Computed values

scandium iridium palladium silicide Sc$_{2}$IrPd$_{3}$Si$_{4}$ (P-4m2, tetragonal)
functional: DFT (r2SCAN)
reflectance (450 nm): 49 %
reflectance (550 nm): 51 %
reflectance (633 nm): 51 %
reflectance (650 nm): 51 %

praseodymium platinum boride PrPt$_{3}$B (P4mm, tetragonal)
functional: DFT (r2SCAN)
reflectance (450 nm): 56 %
reflectance (550 nm): 57 %
reflectance (633 nm): 63 %
reflectance (650 nm): 62 %

HfPdAu intermetallic (Cmmm, orthorhombic)
functional: DFT (r2SCAN)
reflectance (450 nm): 46 %
reflectance (550 nm): 41 %
reflectance (633 nm): 36 %
reflectance (650 nm): 35 %

ThBi$_{2}$ intermetallic (P4/nmm, tetragonal)
functional: r2SCAN+rVV10
reflectance (450 nm): 50 %
reflectance (550 nm): 49 %
reflectance (633 nm): 45 %
reflectance (650 nm): 44 %